| formula | case | theory | ΔE vs. the undeformed cell [meV/atom] | applied uniaxial stress (σ > 0 for tension) [GPa] |
|---|---|---|---|---|
| scheelite-type HfGeO4 | uniaxial [110] strain of +2.25% | SevenNet-0 (machine-learned potential) | 3.597 | 4.852 |